Computed values

Formula & Space group & System & Method & Remark & Result & experimental value \\
\hline
trigonal SrMn$_{2}$F$_{6}$ & P$\bar{3}$1m & - & LDA+U & - & calculated band gap 3.07 eV & - \\
monoclinic Ba$_{2}$GaTe$_{4}$ & P2$_{1}$/m & - & PET-OMat-S (machine-learned potential) & - & volume 38.1 Å³ per atom & - \\
rhombohedral Na$_{2}$MoBr$_{6}$ & R$\bar{3}$ & -4.5% [11$\bar{2}$0] uniaxial strain, lateral dimensions fixed & r2SCAN+rVV10 & - & mean distance to the nearest neighbour 2.609 Å; shortest distance from Br to its first shell of neighbours 2.540 Å; longest distance from Br to its first shell of neighbours 2.932 Å & - \\
monoclinic strontium aluminum tantalate & C2/m & - & DFT-PBEsol & - & formation energy -3.20 eV per atom & - \\
monoclinic calcium pyrovanadate & C2/m & - & r2SCAN+D3(BJ) & doubtful & mean electron effective mass 2.08 electron masses & - \\
Co4Si & I4/m & -1% uniaxial strain along [001] & DFT (r2SCAN) & - & lattice constant a 5.506 Å; lattice constant c 3.560 Å; density 8.119 g/cm³; mean distance to the nearest neighbour 2.444 Å; shortest distance from Co to its first shell of neighbours 2.444 Å; longest distance from Co to its first shell of neighbours 2.502 Å & - \\
tetragonal KSr$_{2}$AsO & P4/mmm & - & DFT-PBEsol & - & hole mass (harmonic mean over directions) 0.272 m_e; shear modulus (Hill average) 34.14 GPa; Young's modulus (Hill average) 82.85 GPa; elastic constant C11 102.4 GPa; elastic constant C12 35.23 GPa & - \\
YPt6Sb & P4/mmm & - & MACE-MPA-0 (machine-learned potential) & without LO-TO splitting & highest zone-center phonon frequency 202 cm⁻¹ & - \\
BaAu2 & P6/mmm & - & rMS-RPBEl & doubtful & density of states within about 0.2 eV of the Fermi level 0.369 states/eV per atom; mean Fermi velocity 5.928 10⁵ m/s & - \\
tetragonal Cs$_{2}$KRbCa$_{4}$Sb$_{4}$ & I4mm & - & DSH+SOC & - & calculated band gap 2.53 eV & - \\
tetragonal MgHfGa$_{6}$ & P4/mmm & - & N12 & - & density of states within about 0.2 eV of the Fermi level 0.349 states/eV per atom & - \\
tetragonal Zr$_{2}$PdNi$_{3}$In$_{2}$ & P$\bar{4}$m2 & - & SCAN+rVV10 & - & calculated band gap 0.00 eV & - \\
orthorhombic HfRhSi$_{2}$ & Pmn2$_{1}$ & - & AM05 & - & density of states within about 0.2 eV of the Fermi level 0.378 states/eV per atom & - \\
rhombohedral PbB$_{2}$GeO$_{6}$ & R$\bar{3}$ & - & hybrid DFT (HSE06) & - & formation energy -2.00 eV per atom & - \\
Zn4Se3S & P-43m & - & DFT (r2SCAN) & - & volume 21.9 Å³ per atom & - \\
tetragonal Pt$_{2}$AuZn$_{3}$ & P4/mmm & - & rSCAN & - & volume 14.7 Å³ per atom & - \\
tetragonal Ga$_{2}$AlPAs$_{2}$ & I$\bar{4}$m2 & - & DFT (LDA) & - & bulk modulus 81 GPa & - \\
orthorhombic HfCo$_{5}$ & Cmmm & - & SevenNet-0 (machine-learned potential) & - & bulk modulus 171 GPa & - \\
KF2H & P63/mmc & - & DFT-PBEsol & - & formation energy -2.33 eV per atom & KF2H (I4/mcm): formation enthalpy -927.7 kJ/mol (298.15 K) \\
trigonal Ta$_{5}$Mo & P$\bar{3}$m1 & - & DFT-PBEsol & without LO-TO splitting & highest zone-center phonon frequency 202 cm⁻¹ & - \\
stannite-type Cu$_{2}$ZnSiTe$_{4}$ & - & (100) in-plane biaxial strain of +1.2% & DFT-PBEsol & without LO-TO splitting & highest zone-center phonon frequency 341 cm⁻¹ & - \\
inverse perovskite lithium barium fluoride & - & - & DFT-PBEsol & doubtful & hole mass (harmonic mean over directions) 1.697 m_e & - \\
tetragonal TaTiMo$_{3}$ & I4mm & - & DFT (r2SCAN) & - & resistivity from phonons at 300 K (in the basal plane) 9.744 μΩ cm; resistivity from phonons at 300 K (along c) 17.20 μΩ cm; electron-phonon coupling constant λ 0.467; electrons' mean free path at 300 K 6.836 nm & - \\
hexagonal Hf$_{4}$InGaN$_{2}$ & P$\bar{6}$m2 & - & DFT (r2SCAN) & - & formation energy -1.18 eV per atom & - \\